Simulation summary

crystal & case & functional & remark & result \\
\hline
ZnSe & W$_{Zn}$ defect & r2SCAN with HSE06 band edges & spin-orbit coupling matters here, and is left out; less sure for a partly filled d or f shell; the host's gap may be too narrow & transition level above valence band (+2/+1) 1.26 eV; transition level below conduction band (+2/+1) 1.16 eV; transition level above valence band (+1/0) 1.98 eV; transition level below conduction band (+1/0) 0.44 eV \\
4H-SiC & Be$_{C}$ defect, C_k site, net magnetic moment 3 μB when the charge is +1 and 2 μB when it is 0 & r2SCAN & one charge is never the lowest (negative U); the same atoms are lower as another defect; the spin is unsure; this method missed its lab check & transition level above valence band (+1/0) 0.75 eV; transition level below conduction band (+1/0) 1.86 eV \\